Calculated properties

Nb2Mo5 in R-3m by PET-OMat-S (machine-learned potential) => ΔH$_{f}$ -0.08 eV/atom
A15 Ta$_{3}$Au in Pm$\bar{3}$n, +1.2% uniaxial deformation along [110] by CHGNet 0.3.0 (machine-learned potential) => ΔE vs. the undeformed cell 0.805 meV per atom, uniaxial normal stress (compression negative) 1.229 GPa